1. amorphous Ga-Zn oxide (Ga:Zn = 2:1), O atom (bonded to 2 Ga and 1 Zn; 2.80 Å from the defect) at interstitial H (charge -1; as a hydroxyl; nearest metals Ga at 2.4 Å, Zn at 2.5 Å, Ga at 2.7 Å, Zn at 2.8 Å and Ga at 2.9 Å): r2SCAN (remark: such values missed their lab check; a learned potential made the glass; metals trap two of the electrons; includes a lasting rearrangement of the glass) C_Q(¹⁷O) 4.68 MHz, quadrupolar asymmetry parameter ηQ 0.80